Calculations on Cs2AgScF6 (Fm-3m) with PBEsol yield a bulk modulus of 49 GPa.